Computed values

* tetragonal Hf-Ir-Al compound HfIr4Al3 (P4/mmm), neutral point defect V_Ir, relative to the pure elements, supercell of 32 atoms: r2SCAN formation energy E_f 2.0 eV
* YMo2Si2C (P4/mmm), neutral Y interstitial, 48-atom cell, from the pure elements: r2SCAN+D3(BJ)-ATM formation energy E_f 4.6 eV
* tetragonal W-Cr compound WCr3 (P4/mmm), neutral point defect V_Cr (next to 8 Cr), 32-atom supercell, W-rich conditions: r2SCAN (remark: doubtful) formation energy E_f 3.5 eV
* tetragonal Ca2RhPt3Si4 (calcium rhodium platinum silicide) (P-4m2), neutral point defect Ca_Pt (4-fold site), relative to the pure elements, supercell of 40 atoms: SCAN+rVV10 (remark: doubtful: it includes the strain energy of another functional's geometry) formation energy E_f 3.7 eV
* Hf2GaAl3 (R-3m), neutral Hf-on-Ga antisite, 24-atom cell, from the pure elements: TM (remark: doubtful: it includes the strain energy of another functional's geometry) formation energy E_f 1.9 eV
* tetragonal Cd2ZnSeTe2 (I-4m2), neutral point defect V_Zn, relative to the pure elements, supercell of 30 atoms: PBEsol formation energy E_f 2.4 eV
* tetragonal Ca-Pd-Zn-Al compound Ca2PdZn3Al4 (P-4m2), neutral point defect Zn_Al (site 3 of 3), relative to the pure elements, supercell of 30 atoms: PBEsol formation energy E_f 0.3 eV
* monoclinic Ti8C4O3 (C2/m), neutral point defect C_i, relative to the pure elements, supercell of 30 atoms: HSE06 (remark: doubtful: it includes the strain energy of another functional's geometry) formation energy E_f -1.9 eV
* orthorhombic Ta3W2N5 (tantalum tungsten nitride) (Amm2), neutral point defect Ta_W (site 1 of 2), relative to the pure elements, supercell of 50 atoms: r2SCAN formation energy E_f -2.4 eV
* Zr2PtGa3 (P63/mmc), neutral Zr-on-Pt antisite, 36-atom cell, from the pure elements: HSE06 (remark: doubtful: it includes the strain energy of another functional's geometry) formation energy E_f 2.4 eV
* rhombohedral Ti2GaC (titanium gallium carbide) (R-3m), neutral point defect Ti_Ga, relative to the pure elements, supercell of 28 atoms: r2SCAN+SOC (remark: doubtful: it includes the strain energy of another functional's geometry) formation energy E_f 1.6 eV
* rhombohedral La-Ag-Zn compound LaAg2Zn (R-3m), neutral point defect V_Zn, relative to the pure elements, supercell of 32 atoms: PBEsol formation energy E_f 1.2 eV
* monoclinic Ga7As4Sb3 (Cm), neutral point defect V_Ga (site 3 of 7), relative to the pure elements, supercell of 28 atoms: PBEsol (remark: doubtful) formation energy E_f 2.4 eV
* MgLa2Sn8 (P4/mmm), neutral H interstitial, 33-atom cell, from the pure elements: r2SCAN (remark: doubtful) formation energy E_f 0.5 eV
* tetragonal Ca2MgPd4Sb3 (calcium magnesium palladium antimonide) (P-4m2), neutral point defect V_Pd (site 1 of 3), relative to the pure elements, supercell of 30 atoms: HSE06 (remark: doubtful: it includes the strain energy of another functional's geometry) formation energy E_f 1.5 eV
* tetragonal Sr2NbO4 (strontium niobium oxide) (I4/mmm), neutral point defect Ar_i, relative to the pure elements, supercell of 35 atoms: r2SCAN formation energy E_f 2.7 eV